Calculations on the (101̄0) face of Hf₃Mo₂Si₃ (hafnium molybdenum silicide) [P6₃/mcm, hexagonal] with r2SCAN yield a surface energy of 2.35 J/m².

With r2SCAN+rVV10, we obtain for CdZnO₂ (cadmium zinc oxide) [Pna2₁, orthorhombic] a formation energy of -1.43 eV atom⁻¹.

Calculations on the (104) surface of Mg3Sn5O13 [P-1] with r2SCAN+rVV10 yield a surface energy of 1.29 J/m².

Calculations on NaAgMgSiO4 [Pc] with r2SCAN yield a theoretical smallest direct band-gap energy E_g,dir of 2.49 eV.

With r2SCAN, we obtain for CuReO4 [Cmcm] a shear modulus of 16 GPa and a tensile modulus of 42 GPa.

Calculations on Li₇CuAl₈O₁₆ (lithium copper aluminum oxide) [R3̄m, rhombohedral] with HSE06 yield a formation energy of -2.71 eV atom⁻¹.

Calculations on Mg₂S₃Sb₂Yb₄ [P3̄m1, trigonal] with r2SCAN+rVV10 yield a density of 6.80 g/cm³, an energy relative to competing phases of 131 meV/atom and a cohesive energy of the solid of 4.11 eV atom⁻¹.

Calculations on WGaB (tungsten gallium boride) [Cmcm, orthorhombic] with r2SCAN yield an average volume per atom of 11.6 A^3/atom.

Calculations on RbLuO₂ (rubidium lutetium oxide) [R3̄m, rhombohedral] with r2SCAN+rVV10 yield a density of 7.52 g/cm³, an energy relative to competing phases of -128 meV/atom and a cohesive energy of the solid of 5.76 eV atom⁻¹. As measured, it has a density of 7.6 g/cm³.

With HSE06, we obtain for Y₂₀Hf₉N₃₂ (yttrium hafnium nitride) [Cm, monoclinic] a formation energy of -1.77 eV atom⁻¹.

Calculations on the (101̄1) face of Hf₂V₃Si (hafnium vanadium silicide) [P6₃/mmc, hexagonal] with r2SCAN yield a surface energy of 2.20 J/m².

With r2SCAN, we obtain for Fe8Co2Ge [C2/m] a theoretical band gap E_g of 0.00 eV.

Calculations on Ni₉Rh₂O₁₃ (nickel rhodium oxide) [C2/m, monoclinic] with r2SCAN yield an incompressibility of 161 GPa.

Calculations on intermetallic ZrTa₈Ni₁₈ [I4/mmm, tetragonal] with r2SCAN yield a density of 12.24 g/cm³, an energy relative to competing phases of 17 meV/atom, a cohesive energy of the solid of 5.99 eV atom⁻¹ and a total density of states (TDOS) at E_F of 0.38 per eV per atom.

Calculations on PmTa26C27 [P-3m1] with r2SCAN yield a formation energy of -0.65 eV atom⁻¹.

Calculations on the (010) face of intermetallic ReNi₂ [Immm, orthorhombic] (slab: large) with r2SCAN yield a ΔE_H₂O* (r2SCAN) of -0.61 eV.

Calculations on BiMgZnVO6 [Ama2] with HSEsol yield a formation energy of -2.10 eV atom⁻¹.

Calculations on BiAsTe3 [P21/m] with HSE06 yield a theoretical smallest direct band-gap energy E_g,dir of 1.13 eV.

Calculations on intermetallic PtAg [P6̄m2, hexagonal] (face: (0 0 1)) with PBEsol yield an area fraction of {001} facets in the Wulff shape of 22 %.

Calculations on As₂CaO₆ [P3̄1m, trigonal] with HSEsol yield a theoretical smallest direct band-gap energy E_g,dir of 6.35 eV, a density of 4.71 g/cm³ and an energy relative to competing phases of -93 meV/atom.

With rev-vdW-DF2, we obtain for SrSnF₆ (strontium tin fluoride) [R3̄, rhombohedral] a density of 4.96 g/cm³ and an energy relative to competing phases of 15 meV/atom.

With r2SCAN, we obtain for the (001) face of intermetallic W₂ReGa [P4/nmm, tetragonal] an E_vac − E_F of 3.57 eV.

Calculations on Cs15NaPd8I16Cl32 [Imm2] with HSEsol yield a formation energy of -1.22 eV atom⁻¹.

With r2SCAN, we obtain for K₂YF₅ (potassium yttrium fluoride) [Cmcm, orthorhombic] a formation energy of -3.69 eV atom⁻¹.